Computed values

crystal  symmetry  theory  formation energy [eV per atom]
In1 Ta1 Zr2  P4/mmm, no. 123  DFT (r2SCAN)  -0.17